Tl₂GeClBr₃ (Immm, #71) by HSE06 -> calculated smallest direct gap 1.727 eV